When Y-doped wurtzite GaN with Y on 33.3% of cation sites (cell and ions relaxed to zero stress, single Ga32Y16N48 SQS cell) is calculated with DFT (LDA) (remark: the same calculation in r2SCAN+rVV10 missed its lab check), the ε_∞,⊥ is 6.48 and the ε_∞,∥ is 6.52.

We ran rev-vdW-DF2 on the reaction CH3F* → CH3* + F* on Cu(111) (remark: this method missed its lab check) and found that its forward barrier E_a,fwd, referenced to the adsorbed reactant is 1.35 eV and its energy of the activated complex relative to the reactant in the gas phase is 1.17 eV.

When a nitrogen–fluorine defect pair (N_C–F_i) in 4H-carborundum (4H polytype, charge +1, spin 1/2, on the quasi-cubic site of C, about Cs symmetry, nucleus: C with 4 Si at 1.87 to 1.89 Å, 4.31 Å from the atom with the most spin) is calculated with PBEsol on HSE06 geometries (remark: this charge is never the stable one), the isotropic HFCC for ¹³C is 4.53 MHz, the ¹³C anisotropic hyperfine parameter b (A∥ = a + 2b) is 0.20 MHz and the net unpaired spin inside the atomic Voronoi polyhedron is 0.001 electrons.

When the band of the N-H stretch of hydrogen-bonded NH bonded to two Si (mixed with the antisymmetric C-H stretch of CH2 bonded to C and Si; the lower in wavenumber of 2 such; 2 modes per cell) at the reacting site after the step N-H* + Si(nPr)Cl3 → N-Si(nPr)Cl2* + HCl on β-Si3N4(0001) with 6.0 NH2 and 6.0 NH per nm² (1.5 nm² cell) is calculated with rev-vdW-DF2 (remark: not checked against measurements; the product may have lower forms), the absolute IR intensity A per cell (E-field perpendicular to the surface) is 120 km/mol.

We ran LAK on r2SCAN geometries on a Ga atom (bonded to 5 O; 2.96 Å from the defect) at an O vacancy (charge 0; the missing O was bonded to 2 In and 1 Ga; nearest metals Ga at 1.6 Å, In at 2.0 Å, In at 2.2 Å, Ga at 3.0 Å and In at 3.5 Å) in amorphous indium gallium oxide with an atomic In:Ga ratio of 3:1 (remark: such values missed their lab check; a learned potential made the glass) and found that its ⁷¹Ga C_Q is 11.9 MHz.

We ran r2SCAN+rVV10 on the reaction O-H* + Ta(NMe2)5 → O-Ta(NMe2)4* + HNMe2 (Ta(NMe2)5 = pentakis(dimethylamido)tantalum) at a full inhibitor layer of (dimethylamino)trimethylsilane (bound by SiMe3(NMe2) + H* → SiC3H9* + C2H7N; 2.8 per nm²), less one molecule per cell, on amorphous SiO2 with 4.1 OH per nm² (1.45 nm² cell) (remark: one patch of a glass that a learned potential made; the slab has a lower form) and found that its reacting H-N distance at the transition state is 1.08 Å, its reacting Ta-O distance at the transition state is 3.12 Å, its reacting O-H distance at the transition state is 1.50 Å and its reacting Ta-N distance at the transition state is 2.38 Å.

When cyclo[CH(SiH)CHCHCHCH] adsorbed on Ni/Si-terminated NiSi(010) (axes b < a < c) is calculated with optB88-vdW//rev-vdW-DF2 (remark: the same calculation in rev-vdW-DF2 missed its lab check), the formation energy relative to SiH4(g), CH4(g) and H2(g) is 3.71 eV.

When an isolated pair of neutral P and Tl atoms (lowest electronic state found) is calculated with scalar-relativistic r2SCAN, the highest occupied one-electron energy level at an internuclear separation of 1.2 Å is -6.49 eV, the highest occupied one-electron energy level at an internuclear separation of 1.3 Å is -6.34 eV, the highest occupied one-electron energy level at an internuclear separation of 1.4 Å is -6.21 eV, the highest occupied one-electron energy level at an internuclear separation of 1.5 Å is -6.08 eV, the highest occupied one-electron energy level at an internuclear separation of 1.6 Å is -5.96 eV and the highest occupied one-electron energy level at an internuclear separation of 1.8 Å is -5.69 eV.

We ran DFT (r2SCAN) on a Ga atom (bonded to 4 O; 3.50 Å from the defect) at an O vacancy holding one H (charge -1; as H on metal; the missing O was bonded to 2 In, 1 Ga and 1 Zn; nearest metals Zn at 1.9 Å, In at 2.0 Å, In at 2.5 Å, Ga at 2.6 Å and Zn at 3.2 Å) in amorphous In-Ga-Zn oxide (In:Ga:Zn = 2:1:2) (remark: such values missed their lab check; a learned potential made the glass; metals trap two of the electrons, and in HSE06 such forms are almost never as stable as charge +1) and found that its ⁷¹Ga C_Q is 9.4 MHz and its quadrupolar asymmetry parameter η_Q is 0.70.

When an O atom (bonded to 2 In, 1 Ga and 1 Zn; 2.96 Å from the defect) at an O vacancy holding one H (charge -1; as H on metal; the missing O was bonded to 2 Ga and 1 Zn; nearest metals Zn at 1.5 Å, Ga at 1.7 Å, Ga at 2.1 Å, In at 3.3 Å and In at 3.8 Å) in amorphous InGaZnO4 of low density (5.24 g/cm³) is calculated with DFT (r2SCAN) (remark: such values missed their lab check; a learned potential made the glass; metals trap two of the electrons, and in HSE06 such forms are almost never as stable as charge +1), the ¹⁷O C_Q is 1.68 MHz and the quadrupolar asymmetry parameter η_Q is 0.67.

When Ce-substituted Pca2₁ ZrO2, 6.25% of cation sites (Zr30Ce2O64 SQS (one configuration), (111) film, in-plane strain -2% biaxial, single domain, long axis labelled 1, polarization axis labelled 3 with its sense taken from the fluorite parent) is calculated with DFT (PBEsol) (remark: not checked against measurements), the elastic constant C11 is 393 GPa, the elastic constant C22 is 384 GPa, the elastic constant C33 is 363 GPa, the elastic constant C23 is 136 GPa, the elastic constant C13 is 135 GPa and the elastic constant C12 is 170 GPa.

When the reaction Ti(CH3CH(CH3)O)2(NH2)* → Ti(CH3CH(CH3)O)(NH2)* + CH3CH(CH3)O* on N/Ti-terminated TiN(100) is calculated with r2SCAN+rVV10//rev-vdW-DF2 (remark: this method puts whole depositions too far uphill), the reaction energy E_rxn, non-interacting separate adsorbates is 0.91 eV.